First-principles data

According to SevenNet-0 (machine-learned potential), ScInGaAlO6 (R3) has a K0 of 145 GPa. According to DFT (PBEsol), ZnWN2 (P63/mmc) has a calculated lowest direct bandgap of 1.587 eV. At the HSE06 hybrid DFT level, the (110) Mg2HfO4 surface (C2/m) (d_slab = 12.6 Å) shows a mean NN distance of 1.936 angstrom, a geometric slab thickness excluding atomic radii of 11.95 angstrom and a shortest interatomic distance of 1.831 angstrom. At the DFT (PBEsol) level, Tl2ZrBr6 (C2/m) shows a volume of 31.7 Å3/atom. At the r2SCAN+D4 level, a neutral silver monovacancy (VAg) in AgS2 (Pa-3) (S-rich case, periodic cell with 24 atoms) shows a formation energy of 0.53 eV. According to PET-MAD-S 1.6 (machine-learned potential), the (100) Ba2CaS3 surface (Immm) (d_slab = 8.6 Å) has a specific surface energy of 0.77 J m-2. At the DFT (PBEsol) level, a neutral Pb vacancy (next to 5 Se and 1 Te) in Pb5CdSe3Te3 (P1) (24-atom cell) shows a mean outward displacement of first-shell atoms from the defect site of 0.053 angstrom and a largest displacement of a host atom of 0.164 angstrom. According to r2SCAN meta-GGA, the (11-20) YH2Cl surface (P6/mmm) (d_slab = 7.6 Å) has a geometric slab thickness excluding atomic radii of 6.424 angstrom and a shortest interatomic distance of 2.064 angstrom. According to PET-OMat-S (machine-learned potential), a lead-for-antimony substitution (PbSb) in La3Co3Sb (P63/m) (substitution level 1/4) has a substitution energy of 1.25 eV. According to r2SCAN meta-GGA, a zinc-for-cadmium substitution (ZnCd) (site 3 of 3) in MgCd5Te6 (P2) (substitution level 1/10) has a substitution energy of 0.10 eV. According to r2SCAN meta-GGA, MgHg2Se2S (P1) has a K0 of 52 GPa. At the r2SCAN+D3(BJ) level, HgAlSCl (P3m1) shows a unit cell dimension a of 3.590 angstrom and a unit-cell edge length c of 9.270 angstrom. At the DFT-LDA level, a neutral Zr-on-Hf antisite (site 2 of 4) in a sheet of Hf4ZrSe8Te2 (30-atom cell, from the pure elements) (remark: doubtful: it includes the strain energy of another functional's geometry) shows a formation energy of -0.05 eV. At the HSE06 hybrid DFT level, SrZnGa (P63/mmc) shows a density of electronic states g(E) within roughly 0.2 eV on either side of the Fermi level of 0.675 states/eV per atom. According to DFT (PBEsol), In substituting for Al in Hf3AlN (Cmcm) (1 in 6) has a substitution energy of 0.47 eV. According to HSE06 hybrid DFT, the (101) Nb5Al3 surface (I4/mcm) (d_slab = 6.8 Å) (remark: doubtful: it includes the strain energy of another functional's geometry) has a specific surface energy of 2.34 J m-2. According to MVS, CaCuSb (P63/mmc) (remark: doubtful: the average over energy may be far from the value at the Fermi level itself, and can even change the other way) has a density of electronic states g(E) within roughly 0.4 eV on either side of the Fermi level of 0.139 states/eV per atom. At the DFT (PBEsol) level, the (11-20) Cd4ZnSe5 surface (R3m) (d_slab = 6.3 Å) shows an electron affinity (EA) of 4.11 eV. According to DFT (PBEsol), Ba2Mn2CoNiP4 (C222) has a ΔEf of -0.92 eV atom⁻¹. According to r2SCAN meta-GGA, the (110) surface of rock-salt ScSe (Fm-3m) (15.3 Å film) has a density of electronic states g(E) within roughly 0.2 eV on either side of the Fermi level of 0.669 states/eV per atom. At the HSE06 hybrid DFT level, the (10-10) Ta2PdAl3 surface (P63/mmc) (d_slab = 13.4 Å) (remark: doubtful: it includes the strain energy of another functional's geometry) shows a specific surface energy of 2.29 J m-2. At the rMS-RPBEl level, a zinc-for-cobalt substitution (ZnCo) (site 1 of 2) in G-phase Ti6Co7Al16 (substitution level 1/7) shows a density of electronic states g(E) within roughly 0.4 eV on either side of the Fermi level of 0.527 states/eV per atom. According to PBEsol+D3, Na3Pb2Cl8 (P-1) has a density of electronic states g(E) within roughly 0.4 eV on either side of the Fermi level of 0.322 states/eV per atom. According to MS-B86bl, the (110) RuPt3 surface (P4/mmm) (d_slab = 9.7 Å) (remark: doubtful: it includes the strain energy of another functional's geometry) has a specific surface energy of 2.46 J m-2.